Relaxed structures from a DFT study of the gas-phase oxidative addition Rh(MeCp) + GeH4 → RhH(GeH3)(MeCp)

They can include metastable forms and fragments. Learned potentials proposed many of the starting structures.

A free molecule (6 C, 1 Ge, 11 H and 1 Rh atoms, singlet), relaxed in ωB97X-D3(BJ):
19
pbc="F F F"
Rh -0.041 -0.883 -0.85
C 0.779 1.727 0.754
H -0.124 2.288 0.47
H 1.57 1.958 0.027
H 1.104 2.079 1.747
C 0.504 0.254 0.791
C 1.511 -0.801 0.74
H 2.569 -0.651 0.529
C 0.859 -2.023 0.933
H 1.316 -3.012 0.891
C -0.546 -1.757 1.194
H -1.306 -2.516 1.382
C -0.752 -0.371 1.185
H -1.689 0.154 1.366
Ge -1.367 0.685 -2.051
H -2.601 1.16 -1.235
H -1.93 0.035 -3.342
H -0.66 1.985 -2.494
H 0.805 -0.312 -2.038

An intermediate (6 C, 1 Ge, 11 H and 1 Rh atoms, triplet), relaxed in ωB97X-D3(BJ):
19
pbc="F F F"
Rh -0.626 -0.97 -0.723
C 0.917 1.671 0.859
H 1.582 1.869 0.005
H 0.03 2.313 0.754
H 1.446 1.973 1.778
C 0.533 0.222 0.923
C 1.342 -0.887 0.533
H 2.335 -0.82 0.089
C 0.639 -2.091 0.825
H 1.007 -3.103 0.654
C -0.627 -1.739 1.388
H -1.38 -2.431 1.765
C -0.688 -0.309 1.441
H -1.511 0.284 1.843
Ge -1.083 0.834 -2.295
H -1.167 0.703 -3.828
H -2.526 1.12 -1.809
H -0.191 2.05 -1.991
H -0.03 -0.687 -2.21
